Calculated properties

According to harmonic transition-state theory on r2SCAN+rVV10//rev-vdW-DF2, the reaction CH3N(CH)NH2* → CH3NCH* + NH2* on Rh(111) (remark: the same calculation in rev-vdW-DF2 missed its lab check on barriers; the slab's lower magnetic state isn't used) has a base-10 logarithm of the forward reaction rate constant in s⁻¹ at 200 °C of 10.5, a base-10 logarithm of the forward reaction rate constant in s⁻¹ at 300 °C of 11.0, a base-10 logarithm of the forward reaction rate constant in s⁻¹ at 400 °C of 11.4 and a log10 of the site-normalized backward rate constant in s⁻¹ at unit coverages, 300 °C of -2.7. At the harmonic transition-state theory on r2SCAN+rVV10//rev-vdW-DF2 level, HCOOH* + I* -> HCOO* + HI* on Mo (111) (remark: the same calculation in rev-vdW-DF2 missed its lab check on barriers) shows a log10 of the forward reaction rate per site in s⁻¹ at unit coverages and 200 °C of -2.5, a log10 of the forward reaction rate per site in s⁻¹ at unit coverages and 300 °C of 0.2, a log10 of the forward reaction rate per site in s⁻¹ at unit coverages and 400 °C of 2.0 and a log10 of the site-normalized backward rate constant in s⁻¹ at unit coverages, 300 °C of 12.0. At the harmonic transition-state theory on optB88-vdW//rev-vdW-DF2 level, the dissociation of adsorbed SiCl2I2 into adsorbed SiCl2I and I on the Co/Si-terminated CoSi(100) surface (remark: the same calculation in rev-vdW-DF2 missed its lab check on barriers; an adsorbed state has a lower form, perhaps behind a barrier) shows a base-10 logarithm of the forward reaction rate constant in s⁻¹ at 200 °C of 11.7, a base-10 logarithm of the forward reaction rate constant in s⁻¹ at 300 °C of 11.9 and a base-10 logarithm of the forward reaction rate constant in s⁻¹ at 400 °C of 12.0. At the harmonic transition-state theory on rev-vdW-DF2 level, the dissociation of SiI2OCH(CH2N(CH3)2)(CH3)* into dmap* and SiI2* on Ni/Si-terminated NiSi(111) (dmap: 1-dimethylamino-2-propoxide) (remark: this method missed its lab check on barriers) shows a base-10 logarithm of the forward reaction rate constant in s⁻¹ at 200 °C of 6.7, a base-10 logarithm of the forward reaction rate constant in s⁻¹ at 300 °C of 7.7 and a base-10 logarithm of the forward reaction rate constant in s⁻¹ at 400 °C of 8.4. According to harmonic transition-state theory on r2SCAN+rVV10//rev-vdW-DF2, CH2CHCH2O* → CH2CHCHO* + H* on Cu(111) (remark: the same calculation in rev-vdW-DF2 missed its lab check on barriers) has a base-10 logarithm of the forward reaction rate constant in s⁻¹ at 200 °C of 5.6, a base-10 logarithm of the forward reaction rate constant in s⁻¹ at 300 °C of 6.9, a base-10 logarithm of the forward reaction rate constant in s⁻¹ at 400 °C of 7.8 and a log10 of the site-normalized backward rate constant in s⁻¹ at unit coverages, 300 °C of 6.2. At the harmonic transition-state theory on r2SCAN+rVV10//rev-vdW-DF2 level, SiH2CH3* dissociation to CH3* + SiH2* on CoSi2(111)-Si (remark: the same calculation in rev-vdW-DF2 missed its lab check on barriers) shows a base-10 logarithm of the forward reaction rate constant in s⁻¹ at 200 °C of 5.5, a base-10 logarithm of the forward reaction rate constant in s⁻¹ at 300 °C of 6.6, a base-10 logarithm of the forward reaction rate constant in s⁻¹ at 400 °C of 7.4 and a log10 of the site-normalized backward rate constant in s⁻¹ at unit coverages, 300 °C of 5.0. At the harmonic transition-state theory on optB88-vdW//rev-vdW-DF2 level, the reaction Ru(cod)(CO)3* → Ru(CO)3* + cod* on Ru(0001) (cod: 1,5-cyclooctadiene) (remark: the same calculation in rev-vdW-DF2 missed its lab check on barriers; a ligand is bound by another atom than usual) shows a base-10 logarithm of the forward reaction rate constant in s⁻¹ at 200 °C of -8.1, a base-10 logarithm of the forward reaction rate constant in s⁻¹ at 300 °C of -4.1 and a base-10 logarithm of the forward reaction rate constant in s⁻¹ at 400 °C of -1.2. According to harmonic transition-state theory on r2SCAN+rVV10//rev-vdW-DF2, dissociation of adsorbed N2 into 2 adsorbed N atoms on Ni(111) (remark: the same calculation in rev-vdW-DF2 missed its lab check on barriers) has a base-10 logarithm of the forward reaction rate constant in s⁻¹ at 200 °C of -10.0, a base-10 logarithm of the forward reaction rate constant in s⁻¹ at 300 °C of -6.3, a base-10 logarithm of the forward reaction rate constant in s⁻¹ at 400 °C of -3.6, a log10 of the site-normalized backward rate constant in s⁻¹ at unit coverages, 300 °C of -3.7 and a log10 of the reactive sticking coefficient at 300 °C of -16.7. At the harmonic transition-state theory on rev-vdW-DF2 level, the elementary step *SiClOC(CH3)(CHC(CH3)(O)) → *acac + *SiCl over PtSi(011) (Si-terminated, cell with b < a < c) (acac: acetylacetonate) (remark: this method missed its lab check on barriers; the barrier may be too low, as DFT didn't follow the whole path) shows a base-10 logarithm of the forward reaction rate constant in s⁻¹ at 200 °C of -2.9, a base-10 logarithm of the forward reaction rate constant in s⁻¹ at 300 °C of 0.3, a base-10 logarithm of the forward reaction rate constant in s⁻¹ at 400 °C of 2.5 and a log10 of the site-normalized backward rate constant in s⁻¹ at unit coverages, 300 °C of 4.3. At the harmonic transition-state theory on r2SCAN+rVV10//rev-vdW-DF2 level, Si3H8* decomposition to SiH3SiHSiH3* + H* on the Si termination of C49-TiSi2(021) in the a < c < b cell setting (remark: the same calculation in rev-vdW-DF2 missed its lab check on barriers; an adsorbate has partly split; further bonds break past the saddle) shows a base-10 logarithm of the forward reaction rate constant in s⁻¹ at 200 °C of 12.4, a base-10 logarithm of the forward reaction rate constant in s⁻¹ at 300 °C of 12.4 and a base-10 logarithm of the forward reaction rate constant in s⁻¹ at 400 °C of 12.3. According to harmonic transition-state theory on optB88-vdW//rev-vdW-DF2, CHC* → C2* + H* on Ir(111) (remark: the same calculation in rev-vdW-DF2 missed its lab check on barriers) has a base-10 logarithm of the forward reaction rate constant in s⁻¹ at 200 °C of -1.6, a base-10 logarithm of the forward reaction rate constant in s⁻¹ at 300 °C of 1.0, a base-10 logarithm of the forward reaction rate constant in s⁻¹ at 400 °C of 2.8 and a log10 of the site-normalized backward rate constant in s⁻¹ at unit coverages, 300 °C of 6.5. According to harmonic transition-state theory on RPBE//rev-vdW-DF2, the dissociation of Al(CH3CH(CH2)CH3)F2* into AlF2* and CH3CH(CH2)CH3* on Al-terminated γ-TiAl(110) has a base-10 logarithm of the forward reaction rate constant in s⁻¹ at 200 °C of 6.5, a base-10 logarithm of the forward reaction rate constant in s⁻¹ at 300 °C of 7.6, a base-10 logarithm of the forward reaction rate constant in s⁻¹ at 400 °C of 8.4, a log10 of the site-normalized backward rate constant in s⁻¹ at unit coverages, 300 °C of 10.6 and a log10 of the reactive sticking coefficient at 300 °C of -0.8. According to harmonic transition-state theory on RPBE//rev-vdW-DF2, the reaction N(CH3)2* → CH3NCH2* + H* on Al/Ni-terminated NiAl(110) has a base-10 logarithm of the forward reaction rate constant in s⁻¹ at 200 °C of 3.4, a base-10 logarithm of the forward reaction rate constant in s⁻¹ at 300 °C of 5.0, a base-10 logarithm of the forward reaction rate constant in s⁻¹ at 400 °C of 6.2 and a log10 of the site-normalized backward rate constant in s⁻¹ at unit coverages, 300 °C of 7.5. At the harmonic transition-state theory on optB88-vdW//rev-vdW-DF2 level, adsorbed WCl5 + adsorbed H → adsorbed WCl4 + adsorbed HCl on Si-terminated tetragonal WSi2(112) (remark: the same calculation in rev-vdW-DF2 missed its lab check on barriers; close to its periodic image, so may depend on the cell's size; only an estimate, as no saddle converged; a reactant or product has no intact minimum) shows a log10 of the forward reaction rate per site in s⁻¹ at unit coverages and 200 °C of -8.1, a log10 of the forward reaction rate per site in s⁻¹ at unit coverages and 300 °C of -4.3 and a log10 of the forward reaction rate per site in s⁻¹ at unit coverages and 400 °C of -1.6. At the harmonic transition-state theory on optB88-vdW//rev-vdW-DF2 level, CH3NH* dissociation to CH3* + NH* on Mo5Si3(110)-Si (remark: the same calculation in rev-vdW-DF2 missed its lab check on barriers) shows a base-10 logarithm of the forward reaction rate constant in s⁻¹ at 200 °C of -10.9, a base-10 logarithm of the forward reaction rate constant in s⁻¹ at 300 °C of -6.6, a base-10 logarithm of the forward reaction rate constant in s⁻¹ at 400 °C of -3.5 and a log10 of the site-normalized backward rate constant in s⁻¹ at unit coverages, 300 °C of -10.6. According to harmonic transition-state theory on r2SCAN+rVV10//rev-vdW-DF2, MoH2_ads + H_ads → MoH_ads + H2_ads on the Si termination of hexagonal MoSi2(10-11) (remark: the same calculation in rev-vdW-DF2 missed its lab check on barriers; the surface itself rearranges; an adsorbed atom has sunk below the surface; the saddle is only one stage's, and another may be higher; DFT didn't follow the whole path) has a log10 of the forward reaction rate per site in s⁻¹ at unit coverages and 200 °C of 3.3, a log10 of the forward reaction rate per site in s⁻¹ at unit coverages and 300 °C of 5.2 and a log10 of the forward reaction rate per site in s⁻¹ at unit coverages and 400 °C of 6.4. According to harmonic transition-state theory on r2SCAN+rVV10//rev-vdW-DF2, the conversion of Ta(NH3)Cl* to Ta(HCl)(NH2)* on N-terminated ε-TaN(10-11) (remark: the same calculation in rev-vdW-DF2 missed its lab check on barriers; only an estimate, as no saddle converged) has a base-10 logarithm of the forward reaction rate constant in s⁻¹ at 200 °C of -4.3, a base-10 logarithm of the forward reaction rate constant in s⁻¹ at 300 °C of -1.3, a base-10 logarithm of the forward reaction rate constant in s⁻¹ at 400 °C of 0.8 and a decadic logarithm of the backward rate coefficient in s⁻¹ at 300 °C of 12.5. At the harmonic transition-state theory on rev-vdW-DF2 level, the surface reaction TaHCl4* + H* → TaCl4* + H2* on the Al-terminated Al3Ta(110) surface (remark: this method missed its lab check on barriers; a lower minimum lies just before the saddle) shows a log10 of the forward reaction rate per site in s⁻¹ at unit coverages and 200 °C of 3.0, a log10 of the forward reaction rate per site in s⁻¹ at unit coverages and 300 °C of 4.9 and a log10 of the forward reaction rate per site in s⁻¹ at unit coverages and 400 °C of 6.3. At the harmonic transition-state theory on optB88-vdW//rev-vdW-DF2 level, the Ta(CH3)_ads → Ta_ads + CH3_ads step on the Si-terminated TaSi2(10-12) surface (remark: the same calculation in rev-vdW-DF2 missed its lab check on barriers; an earlier saddle may be higher; no saddle, and the path may rise further) shows a base-10 logarithm of the forward reaction rate constant in s⁻¹ at 200 °C of 6.1, a base-10 logarithm of the forward reaction rate constant in s⁻¹ at 300 °C of 7.1, a base-10 logarithm of the forward reaction rate constant in s⁻¹ at 400 °C of 7.8 and a log10 of the site-normalized backward rate constant in s⁻¹ at unit coverages, 300 °C of 13.1. At the harmonic transition-state theory on RPBE//rev-vdW-DF2 level, the reaction TiBr4* + SiH3* → TiBr3* + SiH3Br* on Si-terminated TiSi(210) (axes b < c < a) (remark: a lower minimum lies just before the saddle) shows a log10 of the forward reaction rate per site in s⁻¹ at unit coverages and 200 °C of 4.9, a log10 of the forward reaction rate per site in s⁻¹ at unit coverages and 300 °C of 6.3 and a log10 of the forward reaction rate per site in s⁻¹ at unit coverages and 400 °C of 7.3. At the harmonic transition-state theory on rev-vdW-DF2 level, Al(N(CH3)2)* + H* → Al* + HN(CH3)2* on Al/Rh-terminated RhAl(110) (remark: this method missed its lab check on barriers; the saddle is only one stage's, and another may be higher; DFT didn't follow the whole path) shows a log10 of the forward reaction rate per site in s⁻¹ at unit coverages and 200 °C of -0.1, a log10 of the forward reaction rate per site in s⁻¹ at unit coverages and 300 °C of 2.1, a log10 of the forward reaction rate per site in s⁻¹ at unit coverages and 400 °C of 3.6 and a log10 of the site-normalized backward rate constant in s⁻¹ at unit coverages, 300 °C of 10.8. According to harmonic transition-state theory on RPBE//rev-vdW-DF2, scission of chemisorbed SiCl4 into adsorbed SiCl3 and adsorbed Cl on CsCl-type RuSi(110) with Ru/Si termination (remark: DFT didn't follow the whole path; the reactant is unbound in this method, so this means little) has a base-10 logarithm of the forward reaction rate constant in s⁻¹ at 200 °C of 0.7, a base-10 logarithm of the forward reaction rate constant in s⁻¹ at 300 °C of 2.7 and a base-10 logarithm of the forward reaction rate constant in s⁻¹ at 400 °C of 4.2. According to harmonic transition-state theory on r2SCAN+rVV10//rev-vdW-DF2, Ti(CH3)(ads) → Ti(CH2)(ads) + H(ads) on Al-terminated Al3Ti(110) (remark: the same calculation in rev-vdW-DF2 missed its lab check on barriers; the barrier may be too low, as DFT didn't follow the whole path) has a base-10 logarithm of the forward reaction rate constant in s⁻¹ at 200 °C of 2.9, a base-10 logarithm of the forward reaction rate constant in s⁻¹ at 300 °C of 4.6 and a base-10 logarithm of the forward reaction rate constant in s⁻¹ at 400 °C of 5.8. At the harmonic transition-state theory on r2SCAN+rVV10//rev-vdW-DF2 level, the reaction W((CH3)3CN)2(N(CH3)2)2* + O* → W((CH3)3CN)2(CH3NCH2)(N(CH3)2)* + OH* on W(110) (remark: the same calculation in rev-vdW-DF2 missed its lab check on barriers) shows a log10 of the forward reaction rate per site in s⁻¹ at unit coverages and 200 °C of -4.0, a log10 of the forward reaction rate per site in s⁻¹ at unit coverages and 300 °C of -1.1, a log10 of the forward reaction rate per site in s⁻¹ at unit coverages and 400 °C of 1.0 and a log10 of the site-normalized backward rate constant in s⁻¹ at unit coverages, 300 °C of -0.9.